Simulation summary

Ag1 Al5 Ta2 in P4/mmm, No. 123
functional: EAM (force field)
C11: 115.2 GPa
C12: 164.0 GPa
C13: 91.41 GPa
C33: 100.8 GPa
C44: 34.40 GPa

Al4 Cu1 Ru1 in I422, No. 97
functional: DFT-PBEsol
remark: doubtful: the cell is unstable against strain in DFT
C11: 139.5 GPa
C12: 155.1 GPa
C13: 63.10 GPa
C33: 177.9 GPa
C44: 41.78 GPa

Li1 Mg2 P2 in I4/mmm, No. 139
functional: MACE-MPA-0 (machine-learned potential)
remark: doubtful: the cell is unstable against strain in DFT
C11: 98.11 GPa
C12: 33.94 GPa
C13: 45.90 GPa
C33: 116.7 GPa
C44: -13.00 GPa

Co6 Ta1 W1 in P$\bar{6}$m2, No. 187
functional: EAM (force field)
C11: 127.9 GPa
C12: 388.0 GPa
C13: 144.2 GPa
C33: 355.1 GPa
C44: 47.18 GPa

B1 In1 P1 Sb1 in P3m1, No. 156
functional: PET-OMAD-S (machine-learned potential)
remark: doubtful: the cell is unstable against strain in DFT
C11: 166.5 GPa
C12: 62.85 GPa
C13: 21.81 GPa
C33: 79.42 GPa
C44: -34.71 GPa

Na1 Si1 Sn1 in P4/nmm, No. 129
functional: PET-MAD-S 1.6 (machine-learned potential)
C11: 38.85 GPa
C12: 43.65 GPa
C13: 23.09 GPa
C33: 53.91 GPa
C44: 15.95 GPa

Al1 Ge1 H1 Pb1 in P3m1, No. 156
functional: PET-OMAD-S (machine-learned potential)
C11: 53.60 GPa
C12: 91.06 GPa
C13: 38.10 GPa
C33: 31.59 GPa
C44: 17.21 GPa

LiPdGa2 in Fm-3m
functional: PET-OMAD-S (machine-learned potential)
C11: 93.11 GPa
C12: 92.98 GPa
C44: 63.86 GPa

Cd1 Pb1 Se2 in P$\bar{4}$m2, No. 115
functional: DFT (LDA)
remark: doubtful: the cell is unstable against strain in DFT
C11: 55.48 GPa
C12: 34.46 GPa
C13: 44.28 GPa
C33: 59.78 GPa
C44: -25.31 GPa

Nb1 W3 in Pm$\bar{3}$m, No. 221
functional: DFT-PBEsol
remark: doubtful: the cell is unstable against strain in DFT
C11: -47.30 GPa
C12: 418.6 GPa
C44: -198.5 GPa

B2 MgPd
functional: PET-OMAD-S (machine-learned potential)
C11: 91.06 GPa
C12: 100.3 GPa
C44: 62.77 GPa

Ga3 Rh1 in Pm$\bar{3}$m, No. 221
functional: PET-OMAD-S (machine-learned potential)
remark: doubtful: the cell is unstable against strain in DFT
C11: 140.7 GPa
C12: 101.8 GPa
C44: -8.66 GPa